Calculated properties

r²SCAN predicts that tetragonal KRbH2I4 [I422] (+3% uniaxial strain along [100]) has an E(ε) − E(0) of 1.389 meV per atom and a uniaxial tensile stress (negative in compression) of 0.414 GPa.
PBEsol predicts that orthorhombic AlGaTl3Sb5 [Imm2] has a volume per atom of 33.4 Å^3/atom.
PBEsol gives tetragonal RuW2 [I4/mmm] an enthalpy of formation of 0.27 eV/atom.
HSE06 predicts that tetragonal IrRb2CsO4 [I-4m2] has a lattice constant a of 6.620 Å, a lattice parameter c of 7.842 Å, a density ρ of 5.412 g/cm³ and an average distance from each atom to its closest neighbor of 2.284 Å.
PBEsol gives monoclinic V2TaHfC4 [C2/m] (+4.5% uniaxial strain along [100], other dimensions held) (remark: doubtful: the average over energy may be far from the value at the Fermi level itself, and can even change the other way) an electronic density of states near the Fermi level (within about 0.2 eV) of 0.409 states/eV per atom.
SCAN0 gives tetragonal Mg4SSe2Te [I-42m] a volume per atom of 26.5 Å^3/atom.
PBEsol predicts that MnPt5Co6 [Cmmm] has a density ρ of 15.07 g/cm³, an average distance from each atom to its closest neighbor of 2.593 Å, a lattice constant a of 3.725 Å, a b-axis lattice constant of 11.19 Å, a lattice parameter c of 7.319 Å and a mean distance d_avg of the 12 nearest atoms from the Pt site of 2.623 Å.
PBEsol predicts that monoclinic VTiCr2N4 [Cm] has a total magnetic moment per atom of 0.00 μB/atom.
SCAN gives cubic GaBa3O [Pm-3m] an electronic density of states near the Fermi level (within about 0.2 eV) of 0.929 states/eV per atom.
HSE06 gives trigonal Ag2ErLaSi2 [P-3m1] an electronic density of states near the Fermi level (within about 0.2 eV) of 0.205 states/eV per atom, a DOS spin polarization near EF of 18.40 % and a largest single-site spin moment (m_max) of 3.034 μ_B.
r²SCAN predicts that tetragonal CdZnRu4Y6 [P4/mmm] (at 2 GPa) has a lattice constant a of 3.414 Å, a lattice parameter c of 42.67 Å, a density ρ of 7.449 g/cm³, an average distance from each atom to its closest neighbor of 2.948 Å, a shortest Ru nearest-neighbour distance of 2.886 Å and a maximum first-shell Ru–neighbour separation r_max of 2.972 Å.
PBEsol+D3(BJ) gives ilmenite-type SnCaO3 (-4.5% biaxial strain in the (0001) plane, other dimensions held) a computed minimum direct energy gap of 4.060 eV.
BEEF-vdW predicts that rhombohedral C5N4 [R3c] has a volume per atom of 16.3 Å^3/atom.
PBEsol predicts that GaAl4P4As [R3m] (+3.6% shear strain between [0001] and [11-20]) has a harmonic average of the effective mass of holes over crystal directions of 0.330 m_e, a median optical transition energy of 4.487 eV, an E(ε) − E(0) of 3.367 meV per atom and a shear stress τ of 1.437 GPa.
PBEsol predicts that rhombohedral InAlLa2O6 [R-3] has a volume per atom of 12.3 Å^3/atom.
PBEsol+DMFT gives orthorhombic PdCo3Pt [Imm2] a computed energy gap of 0.00 eV.
PBEsol+DMFT predicts that rhombohedral PtPd2CoTe6 [R-3] has a largest paramagnetic-state d-shell local moment at long times of 0.196 μ_B, a max. instantaneous d moment of 1.370 μ_B and an effective mass enhancement of 1.121.
SevenNet-0 (machine-learned potential) gives monoclinic BiFeLaBaO6 [Cm] a wavenumber of the lowest-lying optical phonon at the Brillouin zone centre (negative if imaginary) of -71.88 cm-1.
MACE-MPA-0 (machine-learned potential) predicts that tetragonal Hg5S4Te [I-4] has an enthalpy of formation of -0.13 eV/atom.
HSE06 predicts that tetragonal Zn2Cu2Co2ZrHf [P-4m2] has an electronic density of states near the Fermi level (within about 0.2 eV) of 0.221 states/eV per atom, a DOS spin polarization near EF of 38.95 % and a largest single-site spin moment (m_max) of 1.826 μ_B.
PET-OMat-S (machine-learned potential) gives tetragonal Cu3Ti2 [I4/mmm] (+2.25% shear strain between [001] and [100]) an E(ε) − E(0) of 1.632 meV per atom and a shear stress τ of 1.667 GPa.
PET-OMat-S (machine-learned potential) predicts that TiW2Mo4Al [R3m] has a volume per atom of 15.7 Å^3/atom.
TASK gives 3R-NbS2 [R3m] (+2% uniaxial strain along [11-20]) a Fermi velocity averaged over the Fermi surface of 2.230 10⁵ m/s.
BLYP predicts that Mn5Ge2 [C2/c] (remark: doubtful: it includes the strain energy of another functional's geometry) has an enthalpy of formation of 0.19 eV/atom.